| compound | system | functional | remark | infrared intensity (per cell, field normal to the surface) [km/mol] |
|---|---|---|---|---|
| α-cristobalite SiO2(101) with 4.9 single silanols per nm² | band of the rock of NH2 bonded to Hf (one mode per cell) at the reacting site after the step O-HfCl3* + NH3 → O-HfCl2(NH2)* + HCl (earlier: HfCl4 binds at O-H and loses Cl as HCl), 1.6 nm² cell | r2SCAN+rVV10 | not checked against measurements; the product may have lower forms | 0.7 |